Simulation summary

- Mg2Al2Se3S2 (P-3m1): DFT-HSE06 theoretical E_g^dir 2.34 eV
- Bi2Sn3Se6 (Pnma): DFT-HSE06 theoretical E_g^dir 0.55 eV